{"compound": "orthorhombic Ca(ClO2)2", "space_group": "Ccce", "method": "r2SCAN + spin-orbit coupling", "electronic band gap at the r2SCAN+SOC level [eV]": 2.88}
{"compound": "monoclinic RbAg3S2", "space_group": "C2/m", "method": "r2SCAN + spin-orbit coupling", "electronic band gap at the r2SCAN+SOC level [eV]": 0.58}
{"compound": "monoclinic Rb4SnO3", "space_group": "Cc", "method": "r2SCAN + spin-orbit coupling", "electronic band gap at the r2SCAN+SOC level [eV]": 2.20}
{"compound": "orthorhombic CsKPtP2", "space_group": "Cmcm", "method": "r2SCAN + spin-orbit coupling", "electronic band gap at the r2SCAN+SOC level [eV]": 0.86}
{"compound": "orthorhombic Cs3Hg2Br7", "space_group": "Cmmm", "method": "r2SCAN + spin-orbit coupling", "electronic band gap at the r2SCAN+SOC level [eV]": 0.21}
{"compound": "monoclinic NaYSiS4", "space_group": "P2_1", "method": "r2SCAN + spin-orbit coupling", "electronic band gap at the r2SCAN+SOC level [eV]": 3.12}
{"compound": "trigonal SrGeWO6", "space_group": "P312", "method": "r2SCAN + spin-orbit coupling", "electronic band gap at the r2SCAN+SOC level [eV]": 2.97}
{"compound": "margarite-2M1 (CaAl4Si2O10(OH)2)", "method": "r2SCAN + spin-orbit coupling", "electronic band gap at the r2SCAN+SOC level [eV]": 5.50}
{"compound": "Rb3Ag(PO4)2", "space_group": "P-1", "method": "r2SCAN + spin-orbit coupling", "electronic band gap at the r2SCAN+SOC level [eV]": 1.24}
{"compound": "orthorhombic YAuOTe", "space_group": "Cmme", "method": "r2SCAN + spin-orbit coupling", "electronic band gap at the r2SCAN+SOC level [eV]": 0.37}
{"compound": "monoclinic Sr2PdMoO6", "space_group": "C2/m", "method": "r2SCAN + spin-orbit coupling", "electronic band gap at the r2SCAN+SOC level [eV]": 1.19}
{"compound": "RbCd2ScBr8", "space_group": "C2/m", "method": "r2SCAN + spin-orbit coupling", "electronic band gap at the r2SCAN+SOC level [eV]": 2.56}
{"compound": "rhombohedral Sr6CdSn(BO3)6", "space_group": "R-3", "method": "r2SCAN + spin-orbit coupling", "electronic band gap at the r2SCAN+SOC level [eV]": 4.45}
{"compound": "K2Pb2Te2S", "space_group": "C2/m", "method": "r2SCAN + spin-orbit coupling", "electronic band gap at the r2SCAN+SOC level [eV]": 0.54}
{"compound": "triclinic C26H28O2S4", "space_group": "P-1", "method": "r2SCAN + spin-orbit coupling", "electronic band gap at the r2SCAN+SOC level [eV]": 0.56}
{"compound": "BiCuCr2O8", "space_group": "I-4m2", "method": "r2SCAN + spin-orbit coupling", "electronic band gap at the r2SCAN+SOC level [eV]": 0.41}
{"compound": "tetragonal Hf2Pt2GaBi", "space_group": "I-42d", "method": "r2SCAN + spin-orbit coupling", "electronic band gap at the r2SCAN+SOC level [eV]": 0.83}
{"compound": "orthorhombic KCeCuTe3", "space_group": "Cmcm", "method": "r2SCAN + spin-orbit coupling", "electronic band gap at the r2SCAN+SOC level [eV]": 0.46}
{"compound": "cubic Cs2TlScF6", "space_group": "Fm-3m", "method": "r2SCAN + spin-orbit coupling", "electronic band gap at the r2SCAN+SOC level [eV]": 5.19}
{"compound": "orthorhombic Ca2MgMoN4", "space_group": "Pmn2_1", "method": "r2SCAN + spin-orbit coupling", "electronic band gap at the r2SCAN+SOC level [eV]": 2.84}
{"compound": "monoclinic C2H8NO5P", "space_group": "P2_1/c", "method": "r2SCAN + spin-orbit coupling", "electronic band gap at the r2SCAN+SOC level [eV]": 5.68}
{"compound": "monoclinic C14H8Cl2N2O2", "space_group": "P2_1/c", "method": "r2SCAN + spin-orbit coupling", "electronic band gap at the r2SCAN+SOC level [eV]": 2.13}
{"compound": "trigonal KNa2Cl3", "space_group": "P-3m1", "method": "r2SCAN + spin-orbit coupling", "electronic band gap at the r2SCAN+SOC level [eV]": 5.77}
{"compound": "monoclinic RbHCl", "space_group": "P2_1/c", "method": "r2SCAN + spin-orbit coupling", "electronic band gap at the r2SCAN+SOC level [eV]": 5.95}